According to r2SCAN+SOC, the titanium tantalum boride Ti2TaB6 (P-31m) has a density of states within about 0.4 eV of the Fermi energy of 0.214 states/eV per atom. At the HSE06 hybrid DFT level, a neutral Nb vacancy in HfNbO4 (P-421m) (24-atom cell, from the pure elements) (remark: doubtful: it includes the strain energy of another functional's geometry) shows an energy of formation of 4.13 eV. At the r2SCAN meta-GGA level, Zn4Ge4Te3Se (P3m1) (remark: doubtful: the cell and its end members may not have kept one structure) shows an energy of mixing ΔE_mix (reference states: ZnGeTe and ZnGeSe, both in space group P3m1) of 7.318 meV atom⁻¹. According to HSE06 hybrid DFT, neutral Te_Mo (site 3 of 4) in ordered MoS0.25Se0.25Te1.5 (Cm) (24-atom host supercell) (remark: doubtful: the run may have ended in a false, metastable or unconverged electronic or spin state) has a theoretical gap between the highest occupied and lowest unoccupied levels of 0.000 eV. According to optPBE-vdW, the (101) face of scandium silicide Sc5Si3 (I4/mcm) (11.9 Å slab) has a workfunction of 3.60 eV. According to PBEsol+DMFT, the (001) surface of Fe2Ir (Cmcm) (4.0 Å film) (remark: not the ground state) has a long-time d-shell moment in the paramagnet (maximum over sites) of 2.238 μ_B and a maximum short-time (τ = 0) d-shell moment of 2.639 μ_B. According to SOGGA, W2S5O (I4/mmm) (remark: doubtful: the cell and its end members may not have kept one structure) has an energy of mixing ΔE_mix (reference states: WO3 and WS3, both in space group Pm-3m) of 41.87 meV atom⁻¹. According to SOGGA, a two-dimensional (2D) nanosheet of MnS6F2 (C2/m) (thickness of 2 layers) (remark: not the ground state) has a net magnetization of 0.56 μ_B/atom. At the DD-RSH-CAM level, neutral H_i in Nb2Cs5S4Br9 (Immm) (40-atom host supercell) shows a theoretical gap between the highest occupied and lowest unoccupied levels of 2.582 eV, a total spin magnetic moment of the cell of 1 μ_B and a largest on-site spin moment of 0.544 μ_B. According to AM05, the (101) surface of K3OBr (P4/mbm) (10.6 Å film) has an ionization potential of 1.06 eV. At the DFT (PBEsol) level, the (110) surface of YbIr (Pm-3m) (13.9 Å film) (remark: doubtful) shows a density of states within about 0.2 eV of the Fermi energy of 4.119 states/eV per atom. At the BEEF-vdW level, Gd2TaNbO8 (P2) shows a net magnetization of 1.17 μ_B/atom. According to B3PW91, Bi substituting for Sb (next to 3 Ga and 1 In) in InGa3PSb3 (Amm2) (1 in 12) has a theoretical largest Eg near the Fermi energy of 0.690 eV and a theoretical gap between the highest occupied and lowest unoccupied levels of 0.690 eV. At the DFT-LDA level, the (10-10) face of scandium oxide Sc3O (R-3c) (8.1 Å slab) shows a density of states within about 0.2 eV of the Fermi energy of 1.276 states/eV per atom. At the r2SCAN meta-GGA level, the (110) face of V-W-Cr compound V3W6Cr2 (C2/m) (4.2 Å slab) shows a theoretical bandgap of 0.00 eV. According to DFT (PBEsol), neutral Ta_i in Ta-Al compound TaAl (P63/mmc) (Ta-rich case, periodic cell with 36 atoms) (remark: doubtful) has an energy of formation of 3.89 eV. According to HSE06 hybrid DFT, Si_Ga (site 3 of 3) in Y-Zn-Ga compound Y4ZnGa3 (Pmm2) (1 out of 12) has a substitutional energy of -0.39 eV. According to r2SCAN meta-GGA, neutral Vac_O (site 5 of 8) in Ti3SiO8 (Cm) (36-atom host supercell) has a mean radial displacement of the defect's first coordination shell (positive outward) of 0.001 Å and a displacement d_max of the most displaced host atom of 0.164 Å. At the r2SCAN meta-GGA level, ordered Mg0.75Hg0.25S (Cmmm) shows a lattice constant a of 7.489 Å, a unit cell dimension b of 10.63 Å and a cell parameter along the c axis of 3.751 Å. At the rev-vdW-DF2 level, the tin nickel selenide SnNi2Se3 (P-3m1) shows a density of states within about 0.4 eV of the Fermi energy of 0.545 states/eV per atom. At the DFT (PBEsol) level, the Ti-Cu-Al compound Ti5Cu2Al3 (P-1) shows a density of states within about 0.4 eV of the Fermi energy of 0.913 states/eV per atom. At the DSH level, Ni_Mo in scheelite-type MoBaO4 (I41/a) (1 out of 4) shows a theoretical largest Eg near the Fermi energy of 4.452 eV, a theoretical gap between the highest occupied and lowest unoccupied levels of 4.452 eV, a total spin magnetic moment of the cell of 4 μ_B and a largest on-site spin moment of 0.794 μ_B. In the lab, undoped MoBaO4 (scheelite, I41/a) shows an optical gap of 4.47 eV (powder, ball-milled 30 min at 850 rpm, crystallite size 27 nm, UV-Vis absorption). At the optB88-vdW level, Sb_Ta in Sn3TaS7Se (P3m1) (1 out of 4) (remark: doubtful: it includes the strain energy of another functional's geometry) shows a substitutional energy of 1.67 eV. According to r2SCAN+D4, neutral Vac_Cu (site 4 of 4) in Ag-Cu-In compound AgCu8In3 (P3m1) (36-atom host supercell) has a density of states within about 0.4 eV of the Fermi energy of 0.319 states/eV per atom. According to DFT (PBEsol), neutral Vac_N (site 6 of 6) in scandium indium aluminum nitride Sc3In2AlN6 (Pm) (48-atom host supercell) (remark: doubtful: it relaxed to a cell whose proportions differ from the given one's by over 8%) has a theoretical largest Eg near the Fermi energy of 0.375 eV and a theoretical gap between the highest occupied and lowest unoccupied levels of 0.000 eV. At the DFT (PBEsol) level, Ge_Sb in titanium copper antimonide Ti5CuSb3 (P63/mcm) (1 out of 12) shows a density of states within about 0.4 eV of the Fermi energy of 0.753 states/eV per atom. According to HSE06 hybrid DFT, neutral Vac_Nb in Nb-Co-Cu compound Nb2Co3Cu (R-3m) (24-atom supercell, referenced to the pure elements) (remark: doubtful: it includes the strain energy of another functional's geometry) has an energy of formation of -7.10 eV. According to DFT (PBEsol), VBaAs2O8 (C2/m) has a theoretical bandgap of 0.00 eV. According to r2SCAN meta-GGA, Hf3Co2Cu (P4/mmm) has a lattice constant a of 3.160 Å, a cell parameter along the c axis of 9.476 Å, a crystallographic density Dx of 12.58 g cm⁻³, an average nearest-neighbor distance ⟨dNN⟩ of 2.724 Å and a minimum atomic pair distance r_min of 2.710 Å. According to DFT (PBEsol), Nb3Mo2CrC4N2 (C2/m) (remark: not the ground state; doubtful) has a crystallographic density Dx of 8.009 g cm⁻³, an average nearest-neighbor distance ⟨dNN⟩ of 2.155 Å, a lattice constant a of 12.35 Å, a unit cell dimension b of 2.915 Å, a cell parameter along the c axis of 7.559 Å and a ∠(a, c) of the conventional cell of 114.1 degrees. According to HISS, the (100) surface of IrCo7Ni2 (C2/m) (12.5 Å film) (remark: doubtful) has a workfunction of 4.14 eV. According to r2SCAN meta-GGA, Ag substituting for Ta in D022 TaAl3 (I4/mmm) (1 in 9) has a substitutional energy of 2.37 eV.